First-principles data

crystal, system, functional, remark, result
surface reaction CH₃C(O)₂CHC(O)O_ads → CH₃C(O)₂CC(O)O_ads + H_ads on single-crystal Rh(100), -, rev-vdW-DF2, -, C-H distance in the transition state (breaking bond) 1.56 Å; magnitude of the transition state's imaginary frequency (rigid slab) 791 cm-1; net Bader charge on the adsorbate in the transition state -1.53 e; zero-point correction to the forward barrier -0.16 eV
reaction Mo(C6H6)(CO)3* → Mo(cyclo[CCHCHCHCHCH])(CO)3* + H* on Mo(110) precovered with 11.4 H per nm², 1.75 nm² cell, rev-vdW-DF2, "the barrier may be too high, as the path starts above the reactants' lowest state", C-H distance in the transition state (breaking bond) 1.70 Å; magnitude of the transition state's imaginary frequency (rigid slab) 952 cm-1; net Bader charge on the adsorbate in the transition state -2.19 e; zero-point correction to the forward barrier -0.23 eV
the reaction Ni(CH2CHCH2)(Cp)* → Ni(cyclo[CCHCHCHCH])(CH2CHCH2)* + H* on Ni/Si-terminated NiSi(111) precovered with 1.9 (Cp) per nm², 1.54 nm² cell, rev-vdW-DF2, -, C-H distance in the transition state (breaking bond) 1.59 Å; magnitude of the transition state's imaginary frequency (rigid slab) 892 cm-1; net Bader charge on the adsorbate in the transition state -1.49 e; zero-point correction to the forward barrier -0.23 eV
*CH₃CH + *O → *CH₂CH + *OH on Ir(100), -, rev-vdW-DF2, -, C-H distance in the transition state (breaking bond) 1.32 Å; H-O distance in the transition state (forming bond) 1.31 Å; magnitude of the transition state's imaginary frequency (rigid slab) 1162 cm-1; net Bader charge on the adsorbate in the transition state -0.62 e; zero-point correction to the forward barrier -0.12 eV
reaction Ru(EtCp)(dmpd)* → Ru(cyclo[C(CHCH3)CHCHCHCH])(dmpd)* + H* on Ru(0001) precovered with 7.5 CO per nm², "1.59 nm² cell, dmpd: 2,4-dimethylpentadienyl", rev-vdW-DF2, -, C-H distance in the transition state (breaking bond) 1.51 Å; magnitude of the transition state's imaginary frequency (rigid slab) 876 cm-1; net Bader charge on the adsorbate in the transition state 0.35 e; zero-point correction to the forward barrier -0.14 eV
surface reaction CHNH₂_ads → CNH₂_ads + H_ads on tetragonal MoSi₂(110) terminated by both Mo and Si atoms, -, rev-vdW-DF2, -, C-H distance in the transition state (breaking bond) 1.48 Å; magnitude of the transition state's imaginary frequency (rigid slab) 892 cm-1; net Bader charge on the adsorbate in the transition state -1.52 e; zero-point correction to the forward barrier -0.15 eV
cyclo[C(CO)CHCHCHCH]* + O* → cyclo[C(CO)CCHCHCH]* + OH* on Pt(111), -, rev-vdW-DF2, -, C-H distance in the transition state (breaking bond) 1.47 Å; H-O distance in the transition state (forming bond) 1.18 Å; magnitude of the transition state's imaginary frequency (rigid slab) 1192 cm-1; net Bader charge on the adsorbate in the transition state -0.56 e; zero-point correction to the forward barrier -0.14 eV
reaction Sc(N(CH3)2)3* → Sc(CH3NCH2)(N(CH3)2)2* + H* on Al/Sc-terminated Al3Sc(111) precovered with 10.3 H per nm², 2.03 nm² cell, rev-vdW-DF2, -, C-H distance in the transition state (breaking bond) 2.03 Å; magnitude of the transition state's imaginary frequency (rigid slab) 71 cm-1; net Bader charge on the adsorbate in the transition state -0.41 e; zero-point correction to the forward barrier -0.12 eV